{"compound": "HfZr2Ru3", "space_group": "P4/mmm", "system": "-1.5% uniaxial deformation along [001]", "method": "AM05", "density of states within about 0.2 eV of the Fermi level [states/eV per atom]": 0.291, "energy relative to the unstrained cell [meV/atom]": 3.951, "uniaxial stress, positive in tension [GPa]": -4.953}
{"compound": "LuCuGa", "space_group": "P63/mmc", "method": "BEEF-vdW", "density of states within about 0.2 eV of the Fermi level [states/eV per atom]": 0.553}
{"compound": "alpha′-Ag3In", "space_group": "Pm-3m", "system": "-0.5% uniaxial deformation along [111]", "method": "AM05", "density of states within about 0.2 eV of the Fermi level [states/eV per atom]": 0.294, "mean Fermi velocity [10⁵ m/s]": 12.23}
{"compound": "TaWRu4", "space_group": "Cmmm", "method": "HSE12s", "density of states within about 0.2 eV of the Fermi level [states/eV per atom]": 0.384}
{"compound": "Zr2S", "space_group": "P-3m1", "method": "LAK", "density of states within about 0.2 eV of the Fermi level [states/eV per atom]": 0.323, "mean Fermi velocity [10⁵ m/s]": 4.238}
{"compound": "RhNiAl2", "space_group": "Cmmm", "method": "optPBE-vdW", "density of states within about 0.2 eV of the Fermi level [states/eV per atom]": 0.533, "mean Fermi velocity [10⁵ m/s]": 5.135}
{"compound": "Zr2Al", "space_group": "I4/mcm", "system": "+3% uniaxial deformation along [100]", "method": "GGA-PBEsol", "density of states within about 0.2 eV of the Fermi level [states/eV per atom]": 1.115, "energy relative to the unstrained cell [meV/atom]": 4.532, "uniaxial stress, positive in tension [GPa]": 2.576}
{"compound": "SrIrGa3", "space_group": "I4mm", "method": "r2SCAN meta-GGA", "density of states within about 0.2 eV of the Fermi level [states/eV per atom]": 0.471, "Drude plasma energy (mean over directions) [eV]": 5.257, "Drude plasma energy (in the basal plane) [eV]": 5.642, "Drude plasma energy (along c) [eV]": 4.386, "resistivity times mean free path, ρλ (mean over directions) [10⁻¹⁶ Ω m²]": 12.62, "resistivity times mean free path, ρλ (in the basal plane) [10⁻¹⁶ Ω m²]": 10.85}
{"compound": "Zr3PtCu2Al3", "space_group": "P-62m", "method": "HSE06 hybrid DFT", "density of states within about 0.2 eV of the Fermi level [states/eV per atom]": 0.368, "shear modulus (Hill average) [GPa]": 80.35, "Young's modulus (Hill average) [GPa]": 202.3, "elastic constant C11 [GPa]": 228.5, "elastic constant C12 [GPa]": 80.68, "elastic constant C13 [GPa]": 106.4}
{"compound": "CdV4GaC2", "space_group": "P-6m2", "method": "HSE06 hybrid DFT", "density of states within about 0.2 eV of the Fermi level [states/eV per atom]": 0.311}
{"compound": "Ag3AsSe4", "space_group": "P-43m", "system": "-0.8% (111) biaxial strain", "method": "r2SCAN meta-GGA", "remark": "doubtful", "density of states within about 0.2 eV of the Fermi level [states/eV per atom]": 0.354}
{"compound": "Cr5Al", "space_group": "P4/mmm", "method": "HSE06 hybrid DFT", "remark": "doubtful", "density of states within about 0.2 eV of the Fermi level [states/eV per atom]": 0.141, "spin polarisation near the Fermi level [%]": -15.37, "largest spin moment on one atom [μB]": 3.225}